Simulation summary

Calculations on an O atom (in CH3O; bonded to C, and to Si of the surface) of reacted SiPh(OMe)3 (split into C8H11O2Si (on O) and CH3O (on Si)) on dried amorphous SiO2 substrate with exposed, strained silicon sites and 1.4 × 10¹⁴ free OH groups per cm² (adsorption density 0.69 nm⁻²) with HSE06 ΔSCF on r2SCAN+rVV10 geometries (remark: its lab check passed, but had no case like this; one small patch, and a learned potential made the glass; the surface is metastable, as it has a lower form; other products may be lower) yield a core-level O 1s binding energy (from the vacuum level of the adsorbate-free surface, calibrated to one measured line) of 537.41 eV and a core-level O 1s binding-energy shift (relative to the substrate's own line) of -0.75 eV.